According to HSE06 ΔSCF on r2SCAN+rVV10 geometries, a surface O atom (bonded to 3 Zr, and to Si of the adsorbate; 1.1 Å below the adsorbate-free surface's top heavy atom) beside intact adsorbed SiH2(NEt2)2 on hydroxylated m-ZrO₂(-111) at a bridging OH coverage of 4.5 nm⁻² (coverage 0.75 × 10¹⁴ cm⁻²) (remark: its lab check passed, but had no case like this; a bond of the surface opens) has an O 1s core ionization energy (relative to the vacuum level of the surface with no adsorbate, calibrated using one experimental peak) of 535.27 eV and a XPS chemical shift of O 1s from the substrate component of 0.63 eV.

According to PBEsol ΔSCF on r2SCAN+rVV10 geometries, an O atom (in CH3O3Zn; bonded to O and Zn; accepting an H bond from O) of the adsorbed product of the step O-ZnMe* + O3 → O-Zn(OOOMe)* (earlier: ZnMe2 binds at O-H and loses Me as CH4) on α-cristobalite SiO2(101) with 4.9 single silanols per nm² (coverage 0.61 per nm²) (remark: its lab check passed, but had no case like this; the product may have lower forms; less sure, as electrons probably drifted into a level that the hole pulls down) has an O 1s core ionization energy (relative to the vacuum level of the surface with no adsorbate, calibrated using one experimental peak) of 538.10 eV and a XPS chemical shift of O 1s from the substrate component of 0.16 eV.